DFT results

amorphous SiO<sub>2</sub> with 4.1 OH/nm², reaction O-H* + HfCp(NMe2)3 → O-Hf(C5H5)(NMe2)2* + HNMe2 (HfCp(NMe2)3 = (cyclopentadienyl)tris(dimethylamido)hafnium), lateral cell area 1.45 nm², under 10 Pa of gas | transition-state theory on HSE06-D3(BJ)//r2SCAN+rVV10 (remark: r2SCAN+rVV10 missed its lab check on sticking probabilities; one patch of a glass that a learned potential made; the slab has a lower form) | log10(r<sub>net</sub> / s⁻¹) per site at 150 °C, competing reactions neglected: 4.1 | log10(r<sub>net</sub> / s⁻¹) per site at 250 °C, competing reactions neglected: 4.1 | log10(r<sub>net</sub> / s⁻¹) per site at 350 °C, competing reactions neglected: 4.0 | log10(r<sub>net</sub> / s⁻¹) per site at 450 °C, competing reactions neglected: 4.0